According to scalar-relativistic r2SCAN, the isolated neutral Tc–Lu diatomic system (lowest electronic state found, relative to the separated-atom limit) (remark: not checked against measurements; r2SCAN's free Tc atom has a configuration that isn't the lowest in CCSD(T)) has an E$_{int}$ at R = 1.1 Å of 121.3 eV, an E$_{int}$ at R = 1.2 Å of 72.35 eV, an E$_{int}$ at R = 1.3 Å of 42.61 eV, an E$_{int}$ at R = 1.4 Å of 24.34 eV, an E$_{int}$ at R = 1.5 Å of 13.22 eV and an E$_{int}$ at R = 1.6 Å of 6.633 eV.
At the scalar-relativistic r2SCAN level, an isolated pair of neutral Cd atoms (lowest electronic state found, relative to the separate atoms) (remark: not checked against measurements) shows an E$_{int}$ at R = 0.35 Å of 8845.4 eV, an E$_{int}$ at R = 0.4 Å of 6101.7 eV, an E$_{int}$ at R = 0.45 Å of 4409.2 eV, an E$_{int}$ at R = 0.5 Å of 3284.7 eV, an E$_{int}$ at R = 0.6 Å of 1874.9 eV and an E$_{int}$ at R = 0.7 Å of 1074.5 eV.
At the scalar-relativistic PBE0 level, the isolated neutral S–Cs diatomic system (lowest electronic state found, relative to the separated-atom limit) (remark: not checked against measurements) shows an E$_{int}$ at R = 0.25 Å of 9114.1 eV, an E$_{int}$ at R = 0.3 Å of 6061.2 eV, an E$_{int}$ at R = 0.35 Å of 4092.2 eV, an E$_{int}$ at R = 0.4 Å of 2869.4 eV, an E$_{int}$ at R = 0.45 Å of 2087.1 eV and an E$_{int}$ at R = 0.5 Å of 1567.4 eV.
According to scalar-relativistic CCSD(T), the isolated neutral Cr–Pd diatomic system (lowest electronic state found, relative to the separated-atom limit) (remark: not checked against measurements; less sure, as one determinant describes the pair poorly) has an E$_{int}$ at R = 1.5 Å of 10.04 eV, an E$_{int}$ at R = 1.6 Å of 5.458 eV and an E$_{int}$ at R = 1.8 Å of 0.807 eV.
According to scalar-relativistic PBE0, the isolated neutral Cu–Rh diatomic system (lowest electronic state found, relative to the separated-atom limit) (remark: not checked against measurements) has an E$_{int}$ at R = 0.3 Å of 8261.2 eV, an E$_{int}$ at R = 0.35 Å of 5548.6 eV, an E$_{int}$ at R = 0.4 Å of 3841.2 eV, an E$_{int}$ at R = 0.45 Å of 2752.9 eV, an E$_{int}$ at R = 0.5 Å of 2018.7 eV and an E$_{int}$ at R = 0.6 Å of 1051.7 eV.
At the scalar-relativistic ωB97M-V level, the isolated neutral Ag–Lu diatomic system (lowest electronic state found, relative to the separated-atom limit) (remark: not checked against measurements) shows an E$_{int}$ at R = 0.4 Å of 7525.4 eV, an E$_{int}$ at R = 0.45 Å of 5215.6 eV, an E$_{int}$ at R = 0.5 Å of 3660.5 eV, an E$_{int}$ at R = 0.6 Å of 1948.9 eV, an E$_{int}$ at R = 0.7 Å of 1107.7 eV and an E$_{int}$ at R = 0.8 Å of 644.2 eV.
At the scalar-relativistic MP2 level, the isolated neutral Al–Cs diatomic system (lowest electronic state found, relative to the separated-atom limit) (remark: not checked against measurements) shows an E$_{int}$ at R = 0.4 Å of 2457.6 eV, an E$_{int}$ at R = 0.8 Å of 307.7 eV, an E$_{int}$ at R = 0.9 Å of 202.2 eV, an E$_{int}$ at R = 1 Å of 139.2 eV, an E$_{int}$ at R = 1.1 Å of 98.96 eV and an E$_{int}$ at R = 1.2 Å of 71.33 eV.
At the scalar-relativistic Hartree-Fock level, the isolated neutral Ni–Ba diatomic system (lowest electronic state found, relative to the separated-atom limit) (remark: not checked against measurements) shows an E$_{int}$ at R = 1.3 Å of 40.53 eV, an E$_{int}$ at R = 1.4 Å of 27.00 eV, an E$_{int}$ at R = 1.5 Å of 18.42 eV, an E$_{int}$ at R = 1.6 Å of 13.01 eV, an E$_{int}$ at R = 1.8 Å of 7.662 eV and an E$_{int}$ at R = 2 Å of 5.249 eV.
According to scalar-relativistic ωB97M-V, an isolated pair of neutral Se and Ag atoms (lowest electronic state found, relative to the separate atoms) (remark: not checked against measurements) has an E$_{int}$ at R = 1.3 Å of 43.31 eV, an E$_{int}$ at R = 1.4 Å of 27.06 eV, an E$_{int}$ at R = 1.5 Å of 16.60 eV, an E$_{int}$ at R = 1.6 Å of 9.780 eV, an E$_{int}$ at R = 1.8 Å of 2.373 eV and an E$_{int}$ at R = 2 Å of -0.741 eV.
According to scalar-relativistic ωB97M-V, the isolated neutral Se–Pd diatomic system (lowest electronic state found, relative to the separated-atom limit) (remark: not checked against measurements) has an E$_{int}$ at R = 0.3 Å of 9602.8 eV, an E$_{int}$ at R = 0.4 Å of 4529.2 eV, an E$_{int}$ at R = 0.45 Å of 3238.3 eV, an E$_{int}$ at R = 0.5 Å of 2301.4 eV, an E$_{int}$ at R = 0.6 Å of 1248.2 eV and an E$_{int}$ at R = 0.7 Å of 736.9 eV.
According to scalar-relativistic r2SCAN, the isolated neutral Zn–Ge diatomic system (lowest electronic state found, relative to the separated-atom limit) (remark: not checked against measurements) has an E$_{int}$ at R = 2 Å of -0.261 eV and an E$_{int}$ at R = 2.2 Å of -0.890 eV.
At the scalar-relativistic MP2 level, the isolated neutral Cl–Fe diatomic system (lowest electronic state found, relative to the separated-atom limit) (remark: not checked against measurements) shows an E$_{int}$ at R = 0.2 Å of 8444.6 eV, an E$_{int}$ at R = 0.25 Å of 5311.8 eV, an E$_{int}$ at R = 0.3 Å of 3474.4 eV, an E$_{int}$ at R = 0.35 Å of 2350.3 eV, an E$_{int}$ at R = 0.4 Å of 1631.8 eV and an E$_{int}$ at R = 0.45 Å of 1167.4 eV.